DFT results

## amorphous In-Ga mixed oxide with a molar In-to-Ga ratio of 2:1, In atom (neighbours O at 2.12, 2.13, 2.20, 2.29, 2.31 and 2.46 Å; nearest metal Ga at 3.15 Å; 2.14 Å from the defect) at an O vacancy (charge +1; the missing O was bonded to 2 In and 1 Ga; nearest metals Ga at 1.8 Å, In at 2.1 Å, In at 2.3 Å, In at 3.2 Å and Ga at 3.3 Å)
DFT (r2SCAN) results
remark: not checked against measurements; a learned potential made the glass; the structure isn't a minimum in HSE06; it may ionize in a larger cell; this method's Ga and In couplings were 30 to 70% too small in two measured radicals; the isotropic part lacks core polarization; this form is never the stable one in HSE06
isotropic ¹¹⁵In hyperfine coupling: 713 MHz
principal ¹¹⁵In hyperfine value (smallest in size): 695 MHz
principal ¹¹⁵In hyperfine value (middle in size): 695 MHz
principal ¹¹⁵In hyperfine value (largest in size): 750 MHz

## amorphous In-Ga mixed oxide with a molar In-to-Ga ratio of 1:1, In atom (neighbours O at 2.15, 2.15, 2.16, 2.19, 2.25 and 2.27 Å; nearest metal Ga at 3.24 Å; 3.62 Å from the defect) at an O vacancy with one H 3.4 Å away (charge 0; as H on metal; the missing O was bonded to 3 In and 1 Ga; the metals nearest to the vacant site are In at 1.6 Å, Ga at 2.2 Å, In at 2.3 Å, In at 3.3 Å and Ga at 3.6 Å)
HSE06 on r²SCAN geometries results
remark: not checked against measurements; a learned potential made the glass; this method's Ga and In couplings were 30 to 70% too small in two measured radicals; the isotropic part lacks core polarization; this form is never the stable one in HSE06
isotropic ¹¹⁵In hyperfine coupling: 29.8 MHz
principal ¹¹⁵In hyperfine value (smallest in size): 27.8 MHz
principal ¹¹⁵In hyperfine value (middle in size): 28.0 MHz
principal ¹¹⁵In hyperfine value (largest in size): 33.8 MHz

## amorphous InGaZnO4 quenched at 270 K/ps, In atom (neighbours O at 2.09, 2.11, 2.20, 2.20 and 2.27 Å; nearest metal Ga at 2.97 Å; 6.0 Å from the defect) at an O vacancy holding one H (charge 0; as H on metal; the missing O was bonded to 2 In, 1 Ga and 1 Zn; nearest metals In at 2.1 Å, Zn at 2.2 Å, In at 2.3 Å, Ga at 3.2 Å and Ga at 3.4 Å)
LAK on r²SCAN geometries results
remark: not checked against measurements; a learned potential made the glass; it may ionize in a larger cell; the isotropic part lacks core polarization; this form is never the stable one in HSE06
isotropic ¹¹⁵In hyperfine coupling: 148 MHz
principal ¹¹⁵In hyperfine value (smallest in size): 146 MHz
principal ¹¹⁵In hyperfine value (middle in size): 147 MHz
principal ¹¹⁵In hyperfine value (largest in size): 150 MHz

## a-InGaZnO (In:Ga:Zn = 10:1:1), In atom (neighbours O at 2.09, 2.10, 2.18, 2.21, 2.26 and 2.51 Å; nearest metal Zn at 2.96 Å; 6.87 Å from the defect) at an O vacancy holding one H (charge 0; as H on metal; the missing O was bonded to 3 In and 1 Ga; nearest metals Ga at 1.8 Å, In at 2.3 Å, In at 2.5 Å, In at 2.8 Å and In at 3.5 Å)
LAK on r²SCAN geometries results
remark: not checked against measurements; a learned potential made the glass; it may ionize in a larger cell; the isotropic part lacks core polarization; this form is never the stable one in HSE06
isotropic ¹¹⁵In hyperfine coupling: 134 MHz
principal ¹¹⁵In hyperfine value (smallest in size): 129 MHz
principal ¹¹⁵In hyperfine value (middle in size): 130 MHz
principal ¹¹⁵In hyperfine value (largest in size): 143 MHz

## a-InGaZnO (In:Ga:Zn = 3:1:1), In atom (neighbours O at 2.07, 2.15, 2.21 and 2.34 Å; nearest metal In at 3.02 Å; 2.2 Å from the defect) with the most spin in its sphere at an O vacancy holding one H (charge 0; as H on metal; the missing O was bonded to 1 In and 3 Zn; nearest metals Zn at 2.0 Å, Zn at 2.0 Å, In at 2.2 Å, Zn at 2.8 Å and In at 3.0 Å)
DFT (r2SCAN) results
remark: not checked against measurements; a learned potential made the glass; it may ionize in a larger cell; this method's Ga and In couplings were 30 to 70% too small in two measured radicals; the isotropic part lacks core polarization; this form is never the stable one in HSE06
isotropic ¹¹⁵In hyperfine coupling: 2263 MHz
principal ¹¹⁵In hyperfine value (smallest in size): 2209 MHz
principal ¹¹⁵In hyperfine value (middle in size): 2214 MHz
principal ¹¹⁵In hyperfine value (largest in size): 2365 MHz

## amorphous In-Ga-Zn oxide (In:Ga:Zn = 2:3:1), In atom (neighbours O at 2.10, 2.11, 2.14, 2.16, 2.31 and 2.37 Å; nearest metal In at 2.99 Å; 4.02 Å from the defect) at an O vacancy with one H 3.3 Å away (charge 0; as H on metal; the missing O was bonded to 2 In, 1 Ga and 1 Zn; the metals nearest to the vacant site are In at 1.9 Å, In at 2.0 Å, In at 2.6 Å, In at 2.8 Å and Ga at 3.4 Å)
HSE06 on r²SCAN geometries results
remark: not checked against measurements; a learned potential made the glass; this method's Ga and In couplings were 30 to 70% too small in two measured radicals; the isotropic part lacks core polarization; this form is never the stable one in HSE06
isotropic ¹¹⁵In hyperfine coupling: 70.8 MHz
principal ¹¹⁵In hyperfine value (smallest in size): 70.0 MHz
principal ¹¹⁵In hyperfine value (middle in size): 70.2 MHz
principal ¹¹⁵In hyperfine value (largest in size): 72.2 MHz

## amorphous In-Ga-Zn oxide (In:Ga:Zn = 1:4:1), In atom (neighbours O at 2.11, 2.14, 2.19, 2.21, 2.33 and 2.45 Å; nearest metal Ga at 3.04 Å; 4.19 Å from the defect) at an O vacancy holding one H (charge 0; as H on metal; the missing O was bonded to 2 Ga and 1 Zn; nearest metals Ga at 1.8 Å, Ga at 1.9 Å, Zn at 2.1 Å, Zn at 3.5 Å and In at 3.7 Å)
LAK on r²SCAN geometries results
remark: not checked against measurements; a learned potential made the glass; it may ionize in a larger cell; the isotropic part lacks core polarization; this form is never the stable one in HSE06
isotropic ¹¹⁵In hyperfine coupling: 51.3 MHz
principal ¹¹⁵In hyperfine value (smallest in size): 50.7 MHz
principal ¹¹⁵In hyperfine value (middle in size): 50.8 MHz
principal ¹¹⁵In hyperfine value (largest in size): 52.3 MHz